Calculated properties

According to DFT (r2SCAN), the Sr2TeH2(1 0 0) surface in No. 139 (8.2 Å thick) has a theoretical minimum vertical band gap of 1.000 eV. According to hybrid DFT (HSE06), a substitutional Zr impurity at the W site in MoPt2-type WPt2 (sublattice concentration 1/9) has a N(E) within ~0.4 eV of EF of 0.382 states/eV per atom.